First-principles data

formula, space group, case, theory, remark, result
Mo2SSe3, P-6m2, -, PBE+D3(BJ), -, unit-cell parameter a 3.244 Å; length of lattice vector c 25.13 Å
Nb2SnS, "Imm2, no. 44", "(010) facet, 5.3 Å film", PBEsol, -, density of states within about 0.2 eV of the Fermi energy 1.047 states/eV per atom
Cs3Rb5Pb2Cl12, R32, -, PW91, doubtful: it includes the strain energy of another functional's geometry, heat of formation -1.84 eV/atom
AlBN2, "P3m1, no. 156", "(11-20) facet, 4.3 Å film", r2SCAN, -, valence band maximum below the vacuum level 5.04 eV